First-principles data

Formula, Symmetry, Theory, Ce-projected spin moment magnitude from a calculation with spin-orbit coupling [μB]
monoclinic Tl5CeSe4, C2/m, r²SCAN+rVV10, 0.95